Calculated properties

Crystal  Space group  Theory  Volume-specific absorption cross-section σ_abs/V of a small sphere in H₂O (400–700 nm) [μm²/μm³]  Volume-specific absorption cross-section σ_abs/V of a small sphere in H₂O (700–1350 nm) [μm²/μm³]
Ba2LaB18  P4/mmm  r2SCAN  6.2  14